DFT results

indium gallium sulfide InGaS3 (space group Cmc21) / HSE06+D3 / net magnetization 0.00 μ_B/atom
magnesium vanadium oxide Mg2VO3 (space group C2/m) / r2SCAN+U / net magnetization 0.00 μ_B/atom
AgPSe3 (space group C2/m) / r²SCAN / net magnetization 0.00 μ_B/atom
cadmium zinc manganese telluride CdZnMnTe3 (space group Imm2) / r²SCAN / net magnetization 0.00 μ_B/atom